Simulation summary

[DFT-r2SCAN] Ca₆In₂NF [No. 225]: reflectivity (450 nm) = 40 %, reflectivity (550 nm) = 27 %, reflectivity (633 nm) = 29 %, reflectivity (650 nm) = 28 %
[DFT-r2SCAN] MgCu₆Ge₂ [No. 123]: CIELAB lightness L* = 80, a* (CIELAB colour) = 1, CIELAB b* = 1, chroma C* = 1
[DFT-r2SCAN] SnTaSe2 [C2]: reflectivity (450 nm) = 37 %, reflectivity (550 nm) = 44 %, reflectivity (633 nm) = 43 %, reflectivity (650 nm) = 45 %
[DFT-r2SCAN] Rb₂Ti₃O₇ [No. 11]: number of electrons in occupied 4p states per Rb atom = 6.0, mean energy of the filled rubidium 4p states measured from the valence band edge = -9.05 eV, number of electrons in occupied 3d states per Ti atom = 2.0, mean energy of the filled titanium 3d states measured from the valence band edge = -2.60 eV, number of electrons in occupied 2p states per O atom = 4.9, mean energy of the filled oxygen 2p states measured from the valence band edge = -1.82 eV